DFT results

rhombohedral cesium calcium tantalum chloride Cs2CaTa6Cl18 (space group R-3)
functional: r²SCAN
elastic constant C15: -4.1 GPa

tetragonal thulium iron silicide Tm2Fe3Si5 (space group P4/mnc)
functional: r²SCAN
volume per atom: 14.2 Å^3/atom

monoclinic Co2(CO3)Cl2 (space group P21/m)
functional: r2SCAN+U+rVV10
theoretical smallest valence-to-conduction band separation at the same k-point: 2.27 eV

tetragonal Sr-Sc-Sn compound SrScSn (space group P4/nmm), Sn-119 Moessbauer spectrometry
functional: r²SCAN
Sn isomer shift relative to CaSnO3 or SnO2: 1.75 mm/s
tin quadrupole splitting Δ: -0.31 mm/s
zz component of the Sn electric-field-gradient tensor in its principal axis system: 3.74 ×10²¹ V/m²
(V_xx − V_yy)/V_zz at the Sn site: 0.00

tetragonal Zn-In-Ga compound ZnIn4Ga (space group I422)
functional: r²SCAN
absorption cross section per unit volume of a small sphere in water from 400 to 700 nm: 3.6 μm²/μm³
absorption cross section per unit volume of a small sphere in water from 700 to 1350 nm: 0.96 μm²/μm³

tetragonal La-Rh-Ga-Sn compound La2Rh4GaSn3 (space group P-4m2)
functional: r²SCAN
lightness (L*): 76
CIELAB red-green coordinate a*: -2
b* value: 1
CIELAB chroma: 3

monoclinic CH8BeF4LiNO (space group P21/c)
functional: r2SCAN+rVV10
m_e* along b: 0.64 m_0
electron effective mass m_e* at 20° to [10−1]: 0.95 m_0
electron effective mass m_e* at 8° to [101]: 2.5 m_0

hexagonal CaMnOS (space group P63mc)
functional: r²SCAN
average on-site plus induced spin moment μ_s per Mn: 5 μ_B

hexagonal titanium mercury gallium nitride Ti4HgGaN2 (space group P-6m2)
functional: r²SCAN
Ti 3d PDOS per atom integrated over occupied states: 2.8
titanium 3d band centre (filled states only, Fermi level at zero): -2.51 eV
Hg 5d PDOS per atom integrated over occupied states: 9.9
mercury 5d band centre (filled states only, Fermi level at zero): -7.76 eV
Ga 4s PDOS per atom integrated over occupied states: 1.2
gallium 4s band centre (filled states only, Fermi level at zero): -6.30 eV

tetragonal calcium rhodium arsenide CaRh4As2 (space group P42/mnm)
functional: r²SCAN
absorption cross section per unit volume of a small sphere in water from 400 to 700 nm: 17 μm²/μm³
absorption cross section per unit volume of a small sphere in water from 700 to 1350 nm: 4.0 μm²/μm³

orthorhombic BaFe2OS2 (space group Pmmn)
functional: r²SCAN
zz component of the O electric-field-gradient tensor in its principal axis system: 3.26 ×10²¹ V/m²
(V_xx − V_yy)/V_zz at the O site: 0.69
magnitude of the O quadrupole coupling constant: 2.02 MHz
highest NQR transition frequency for O: 0.562 MHz
zz component of the S electric-field-gradient tensor in its principal axis system: -3.63 ×10²¹ V/m²
(V_xx − V_yy)/V_zz at the S site: 0.65

tetragonal Ca-Sc-Ga compound CaScGa2 (space group P4/mmm)
functional: r²SCAN
remark: metallic, and in good metals electrons carry most of the heat
ratio of bulk to shear moduli (K/G): 1.96
longitudinal wave speed c_L: 4.69 km s⁻¹
v_t: 2.58 km s⁻¹
average acoustic velocity: 2.88 km s⁻¹
T_D: 309 K
lower limit of lattice thermal conductivity: 0.71 W/(m·K)

orthorhombic manganese gallium selenide MnGaSe3 (space group Cmc21)
functional: r2SCAN+rVV10
elastic constant C11: 98.0 GPa
elastic constant C12: 20.1 GPa
elastic constant C13: 30.5 GPa
elastic constant C22: 38.0 GPa
elastic constant C23: 14.4 GPa
elastic constant C33: 116 GPa

triclinic CrV3Sb2(PO4)6 (space group P1)
functional: r2SCAN+U
zz component of the Cr electric-field-gradient tensor in its principal axis system: 0.79 ×10²¹ V/m²
(V_xx − V_yy)/V_zz at the Cr site: 0.38
magnitude of the Cr quadrupole coupling constant: 2.85 MHz
highest NQR transition frequency for Cr: 1.46 MHz

orthorhombic lanthanum indium telluride La3InTe6 (space group Cmc21)
functional: r2SCAN+rVV10
mean Bader atomic volume of lanthanum: 23.9 Å3
mean Bader atomic volume of indium: 24.9 Å3
mean Bader atomic volume of tellurium: 44.9 Å3

Cs2AgAlAs2 (space group Ibam)
functional: HSE
theoretical band-gap energy: 1.60 eV

tetragonal actinium nickel silicide AcNiSi3 (space group I4mm)
functional: r²SCAN
average interband dielectric loss factor ε″ over the 800–2500 nm band: 28

Sc5Rh6Al (space group Immm)
functional: r²SCAN
Re ε_r at 633 nm wavelength: -4.9
imaginary part of the dielectric function at 633 nm: 12

orthorhombic cesium mercury bromide Cs3Hg2Br7 (space group Cmmm)
functional: r2SCAN+rVV10
Cs 5p PDOS per atom integrated over occupied states: 6.0
occupied Cs 5p band center relative to the valence band maximum: -7.42 eV
Hg 5d PDOS per atom integrated over occupied states: 10
occupied Hg 5d band center relative to the valence band maximum: -6.06 eV
Br 4p PDOS per atom integrated over occupied states: 5.6
occupied Br 4p band center relative to the valence band maximum: -1.71 eV

monoclinic C11H15N3O3 (space group P21)
functional: r2SCAN+rVV10
volume per atom: 8.6 Å^3/atom

trigonal tin selenide Sn2Se3 (space group P-3m1)
functional: r2SCAN+rVV10
tin 5s density of states at the Fermi energy per eV per tin atom: 0.24
tin 5p density of states at the Fermi energy per eV per tin atom: 0.078
selenium 4p density of states at the Fermi energy per eV per selenium atom: 0.30

monoclinic Mg3(TeO3)2Cl2 (space group C2/m)
functional: r2SCAN+rVV10
volume per atom: 17.1 Å^3/atom

orthorhombic thallium barium titanium sulfide Tl2BaTiS4 (space group Pmn21)
functional: r2SCAN+rVV10
zz component of the Ti electric-field-gradient tensor in its principal axis system: 2.34 ×10²¹ V/m²
(V_xx − V_yy)/V_zz at the Ti site: 0.82
magnitude of the Ti quadrupole coupling constant: 13.9 MHz
highest NQR transition frequency for Ti: 2.77 MHz

Hf10CrSb5 (space group I422)
functional: r²SCAN
nearest-neighbour bond length d(Cr–Sb): 2.79 Å
distance between nearest hafnium atoms: 2.79 Å
nearest-neighbour bond length d(Hf–Cr): 2.87 Å
nearest-neighbour bond length d(Hf–Sb): 2.90 Å

monoclinic Rb2TiSi6O15 (space group Cc)
functional: r2SCAN + spin-orbit coupling
spin splitting of the valence band: 0.00 meV
energy separation of the spin-split conduction bands: 0.00 meV

TlGaBr4 (space group P21/c)
functional: HSE
theoretical band-gap energy: 4.61 eV

tetragonal vanadium ruthenium silicide V4Ru5Si (space group P4/mmm)
functional: r²SCAN
E_form: -0.40 eV per atom

C14H10BrNO2 (space group Cc)
functional: r2SCAN+rVV10
electron effective mass m*: 15.00 m_0

monoclinic thallium silver yttrium chloride Tl2AgYCl6 (space group P21/c)
functional: r2SCAN+rVV10
mean Bader atomic volume of thallium: 30.9 Å3
mean Bader atomic volume of silver: 18.9 Å3
mean Bader atomic volume of yttrium: 13.8 Å3
mean Bader atomic volume of chlorine: 30.3 Å3

triclinic C9H14EuN3O10S3 (space group P-1)
functional: HSE
theoretical smallest valence-to-conduction band separation at the same k-point: 2.13 eV

trigonal hafnium nitride Hf2N (space group P-3m1)
functional: r²SCAN
remark: metallic, and in good metals electrons carry most of the heat
electronic thermal conductivity κ_e at 300 K estimated using the Wiedemann-Franz law: 18 W/(m·K)
ratio of bulk to shear moduli (K/G): 1.69
longitudinal wave speed c_L: 5.05 km s⁻¹
v_t: 2.90 km s⁻¹
average acoustic velocity: 3.23 km s⁻¹
T_D: 385 K
lower limit of lattice thermal conductivity: 0.97 W/(m·K)

La(OH)2Cl (space group Pnma)
functional: r2SCAN shifted to the HSE06 gap
absorption threshold for vertical transitions at α = 1 μm⁻¹: 6.61 eV
theoretical onset–gap separation (E_onset − E_gap): 0.28 eV
absorption threshold for vertical transitions at α = 10 μm⁻¹: 6.92 eV
α at 589 nm (direct transitions only): 0.00 per μm
photovoltaic efficiency limit of a 0.5 μm film from direct optical transitions: 0.0 %